DFT results

formula & space group & system & functional & remark & density of states within about 0.2 eV of the Fermi energy [states/eV per atom] \\
\hline
Hf-Ir-In compound HfIr₂In & I4/mmm & (100) slab, 4.3 Å film & MS-PBEl & doubtful & 0.751 \\